1. CdCr8Ge3S16 (P-4m2): DFT-r2SCAN formation energy -0.81 eV per atom
2. CaGeBr4 (R-3m): r2SCAN+rVV10 formation energy -1.42 eV per atom
3. platinum silver silicide Pt2AgSi (Cmcm): DFT-r2SCAN formation energy -0.45 eV per atom
4. tungsten cobalt silicide WCoSi (F-43m): r2SCAN+rVV10 formation energy -0.01 eV per atom